Computed values

Compound; Case; Method; Remark; Elastic momentum-transfer cross section Q_m at 100 eV [Å²]; Elastic momentum-transfer cross section Q_m at 300 eV [Å²]; Elastic momentum-transfer cross section Q_m at 1000 eV [Å²]; Elastic momentum-transfer cross section Q_m at 3000 eV [Å²]
chromium–iridium neutral-atom pair in isolation; lowest electronic state found, classical scattering by the repulsive part of the potential, by centre-of-mass energy; scalar-relativistic ωB97M-V; not checked against measurements; 3.99; 2.65; 1.55; 0.852
an isolated pair of neutral P and Ga atoms; lowest electronic state found, classical scattering by the repulsive part of the potential, by centre-of-mass energy; scalar-relativistic ωB97M-V; not checked against measurements; 3.10; 1.83; 0.951; 0.445